{"compound": "AgInGeSe4", "space_group": "I-4", "system": "(100) surface", "method": "r2SCAN+rVV10", "surface energy [J/m2]": 0.7}
{"compound": "RbSr2BiO5", "space_group": "Immm", "system": "(011) slab", "method": "DFT-r2SCAN", "surface energy [J/m2]": 0.7}
{"compound": "ZnPd3Se4", "space_group": "P-43n", "system": "(321) slab", "method": "DFT-r2SCAN", "surface energy [J/m2]": 0.8}
{"compound": "NdGd3Ge4O14", "space_group": "R-3m", "system": "(10-17) surface", "method": "DFT-r2SCAN", "remark": "may be polar", "surface energy [J/m2]": 1.4}